trigonal TaWMoP3 (P3m1) was studied in r2SCAN meta-GGA, where its unit cell dimension a equals 3.260 Å and its c-axis lattice parameter equals 9.703 Å.